hexagonal Al$_{6}$CuCo [P$\bar{6}$m2], pressurized to 2.5 GPa
functional: PET-MAD-S 1.6 (machine-learned potential)
mean atomic volume: 14.2 Å^3/atom

rhombohedral Ni$_{3}$FeSi$_{4}$ [R3]
functional: DFT-PBEsol
mean atomic volume: 10.9 Å^3/atom